DFT results

With r2SCAN+rVV10, we obtain for Sn3O2F2 (Pnma) a m_h* along a of 0.99 m_0, a hole mass parallel to the c-axis of 2.0 m_0 and a hole mass along the b-axis of 15 m_0.
Calculations on In2SnSe5 (P1) with r2SCAN+rVV10 yield an effective mass of holes in a direction inclined at 13° to [11−1] of 0.38 m_0, an effective mass of holes in a direction inclined at 22° to [1−1−1] of 2.3 m_0 and an effective mass of holes in a direction inclined at 19° to [1−11] of 4.9 m_0.